DFT results

At the PBEsol ΔSCF on r2SCAN+rVV10 geometries level, a C atom (bonded to H and 2 C, and to 2 Ru of the surface) of intact adsorbed (benzene)(1,3-cyclohexadiene)ruthenium on bare (0001)-oriented ruthenium surface (coverage 0.99 per nm²) (remark: not checked against measurements; partly dissociated, with a bond stretched by over 18%; at best metastable, as a reacted form is lower) shows a core-level C 1s binding-energy shift (relative to C bonded to H, 2 C and Ru in gaseous Ru(C6H6)(chd), 1.41, 1.42 and 2.24 Å from its heavy neighbours, after adding the adsorbate-free surface's work function) of -0.40 eV.
At the HSE level, the O-site N dopant in a-InGaZnO4 (270 K/ps quench) (at an O site originally bonded to Ga at 1.83 Å, Zn at 2.02 Å, In at 2.14 Å, In at 2.21 Å) (remark: a learned potential made the glass; not checked against measurements, and a related check on crystals missed; a single hole may be bound too weakly; one site in one model) shows a charge-state transition level (+/0) under the CBM of 1.21 eV, a charge-state transition level (0/-) under the CBM of 1.24 eV, a charge-state transition level (+/0) referenced to the VBM of 1.41 eV and a charge-state transition level (0/-) referenced to the VBM of 1.39 eV.
At the PBEsol ΔSCF on r2SCAN+rVV10 geometries level, a C atom (bonded to 2 H, C and Ga; one of 3 alike) of intact adsorbed GaEt3 on amorphous Al2O3 with 7.2 OH groups/nm² (coverage 0.90 per nm²) (remark: not checked against measurements; one small patch, and a learned potential made the glass; the surface is metastable, as it has a lower form) shows a core-level C 1s binding-energy shift (relative to C bonded to 2 H, C and Ga in gaseous GaEt3) of -1.19 eV.
At the HSE06 (partly with r2SCAN force constants) + T-matrix and Boltzmann transport level, a Ge substitutional on P (Ge_P) in cubic boron monophosphide (charge -1, no free-carrier scattering, 1e20 defects/cm³) (remark: the same calculation in r2SCAN missed its lab check on dopants that give free carriers) shows a lattice thermal conductivity at 300 K with a boundary scattering length of 20 nm of 28.4 W m-1 K-1, a lattice thermal conductivity at 300 K with a boundary scattering length of 100 nm of 64.5 W m-1 K-1 and a lattice thermal conductivity at 300 K with a boundary scattering length of 1000 nm of 116 W m-1 K-1.
At the LAK + Boltzmann transport level, O-covered bcc W(110) (4.4 O/nm², random deposition followed by annealing) (mean of 2 samples, 114 Å² surface cell) (remark: the same calculation in r2SCAN missed its lab check) shows a diffusivity of surface scattering, 1 - p (0 if perfectly specular) of 0.548, a direction-averaged (ρ − ρ_bulk)·d per surface of a thick film of 8.95 μΩ cm nm, a Δρ·d per surface, thick-film limit, I ∥ [001] of 11.68 μΩ cm nm and a Δρ·d per surface, thick-film limit, I ∥ [1-10] of 6.21 μΩ cm nm.
According to scalar-relativistic PBE0, an isolated pair of neutral Ge and Re atoms (lowest electronic state found, relative to the separate atoms) (remark: not checked against measurements) has a pair potential V(r) at r = 0.35 Å of 8283.5 eV, a pair potential V(r) at r = 0.4 Å of 5624.3 eV, a pair potential V(r) at r = 0.45 Å of 3954.3 eV, a pair potential V(r) at r = 0.5 Å of 2842.7 eV, a pair potential V(r) at r = 0.6 Å of 1493.2 eV and a pair potential V(r) at r = 0.7 Å of 817.5 eV.
At the ωB97X-D3(BJ) level, the gas-phase reaction Si(CH3)3(OCH3) + Si(O)(OSiH3)2 → Si(CH3)3(OSi(OCH3)(OSiH3)2) (second reactant: a molecular model of a silanone, which is an Si=O; surface modeled: silica) shows a Hirshfeld charge on the less positive Si at the reaction site in the product of 0.46 e and a Hirshfeld charge on the more positive Si at the reaction site in the product of 0.59 e.
At the transition-state theory with Eckart tunneling on PBE0-D3(BJ)//ωB97X-D3(BJ) level, the gas-phase reaction Al(CH3CH(CH3)O)(CH3)2 + Si(OH)3(Si(OH)3) → Al(Si(OH)3)(CH3)2 + Si(OH)3(OCH(CH3)2) (second reactant: a molecular model of an oxygen vacancy, which is an Si-Si bond; surface modeled: silica) (remark: not checked against measurements; the pair has a much lower bound form, so the molecule may stay on the site instead; another of the model's groups binds in the highest saddle, which may lie too low; overstated, as the saddle lies below the reactants) shows a log10 of the bimolecular rate constant in cm³/(molecule·s) at 100 °C (high-pressure limit) of -15.4, a log10 of the bimolecular rate constant in cm³/(molecule·s) at 200 °C (high-pressure limit) of -16.0, a log10 of the bimolecular rate constant in cm³/(molecule·s) at 300 °C (high-pressure limit) of -16.3 and a log10 of the bimolecular rate constant in cm³/(molecule·s) at 400 °C (high-pressure limit) of -16.6.
At the ωB97M(2) with measured sublimation enthalpies level, the reaction of Mo(PF3)6 gas with 6 H2 gas to form solid molybdenum, 4 PF3(g), 2 PH3(g) and 6 HF(g) (remark: the same calculation in ωB97M-V missed its lab check) shows a ΔH_298K for the reaction of 5.83 eV.
At the r2SCAN+rVV10 level, B-doped layered hexagonal GaN (8.33% of cation sites, layers held flat) (clamped to the wurtzite phase's (0001) plane at +1% biaxial strain, one quasi-random Ga44B4N48 cell) (remark: not checked against measurements) shows a lattice parameter a of 3.156 Å and a c of 5.087 Å.
According to ωB97X-D3(BJ), the gas-phase reaction CoCp(CO)2 + Si(OH)4 → Co(OSi(OH)3)(CO)2 + CpH (second reactant: a molecular model of a silanol, in a model with no Si-H; surface modeled: silica) has a ΔS‡(298 K, 1 bar) from separated reactants on the triplet surface of -143.9 J/(mol K) and a ZPE correction to ΔH‡ (triplet surface, relative to separated reactants) of -18.5 kJ/mol.
At the transition-state theory on rev-vdW-DF2//r2SCAN+rVV10 (no better than guessing on published processes) level, the initial uptake of HfCl4 after the inhibitor 1-hexyne (100 Pa; a layer with a one-molecule gap in each cell wherever it stays) on bare W(110) versus amorphous SiO2 with 4.1 OH per nm² (precursor at 10 Pa) (remark: this method missed its lab check on sticking probabilities; first steps on ideal surfaces, not a film's selectivity; one patch of a glass that a learned potential made; the slab has a lower form; this approach missed its lab check on selectivity; uptake on W(110) is rough) shows a log10 of the ratio of the uptake rate on W(110) to that on SiO2 at 150 °C of -18.8.
According to r2SCAN+rVV10, wurtzite-structure GaN with 37.5% of its cation sites occupied by Sc (stress-free, one quasi-random Ga30Sc18N48 cell, single domain) (remark: this method missed its lab check) has a d33 piezoelectric coefficient of 15.7 pm/V, a d31 piezoelectric coefficient of -6.1 pm/V, a d15 piezoelectric coefficient of -3.3 pm/V and a film piezoelectric modulus d33,f under substrate clamping, along c of 8.51 pm/V.
At the r2SCAN+rVV10 level, beryllium-doped zinc blende Zn0.67Mg0.33O, 8.33 at.% on the cation sublattice (stress-free, one quasi-random Zn28Mg16Be4O48 cell) shows an effective coordination number of O of 3.8 and a mean interatomic distance from O to its bonded neighbors of 1.924 Å.
According to B2GP-PLYP-D3(BJ)//ωB97X-D3(BJ), the gas-phase dissociative ionization e⁻ + RhCp(NMe3) → RhCp⁺ + NMe3 + 2 e⁻ (remark: not checked against measurements) has a minimum energy thermochemically required for the reaction at 0 K of 7.69 eV.
According to r²SCAN, N at the asymmetric 35.4° grain boundary (1 -4 1)/(-11 -4 5) (Σ27) in L12 Al3Sc (lowest arrangement found, 1.88 solute atoms per nm²) (remark: not checked against measurements; the solute changed the boundary's structure; a lower structure may exist) has a mean segregation energy E_seg per solute atom referenced to the lowest-energy site in bulk Al3Sc (negative = favorable) of -1.35 eV.